{"formula": "trigonal Bi3 Cu1 Sn2", "sg": "P3", "xc": "r²SCAN+rVV10", "V/N [Å³/atom]": 31.0}
{"formula": "cubic Ru4 Ta1 V3", "sg": "Im3̄m", "xc": "r2SCAN", "highest magnetic moment on any atom [μB]": 1.16, "saturation magnetization [T]": 0.34, "spin polarization ratio at the Fermi energy (absolute value) [%]": 75, "ferromagnetic stabilization energy relative to the lowest competing magnetic order [meV per magnetic atom]": 38}
{"formula": "orthorhombic B1 Co1 Fe1", "sg": "Fmmm", "xc": "r2SCAN", "V/N [Å³/atom]": 8.8}
{"formula": "AcNi2Ge", "sg": "R-3m", "xc": "r2SCAN", "theoretical density [g/cm³]": 9.06, "E_hull (compound itself excluded from the hull) [meV/atom]": -6, "E_coh [eV/atom]": 4.70, "electronic DOS g(E_F) [per eV per atom]": 0.60}